r2SCAN+rVV10 gives BaCuScTeSe2 in #63 a Cu quadrupolar coupling magnitude of 7.04 MHz, a highest Cu NQR frequency of 3.69 MHz, a main component V_zz of the EFG tensor at Sc of 0.95 ×10²¹ V/m², a scandium electric field gradient (EFG) asymmetry parameter of 0.14, a Sc quadrupolar coupling magnitude of 5.03 MHz and a highest Sc NQR frequency of 1.08 MHz.